Computed values

LDA predicts that AlFe2Mo(110) surface (Fm-3m) (film 4.1 angstroms in thickness) (remark: not the ground state) has a magnetic moment of 0.23 μB per atom.